First-principles data

AgC8CuN8Ni2 in Amm2; rev-vdW-DF2+U (remark: doubtful: it includes the strain energy of another functional's geometry); energy of mixing ΔE_mix (reference states: NiCuC4N4 and NiAgC4N4, both in space group Cmcm) 9.422 meV atom⁻¹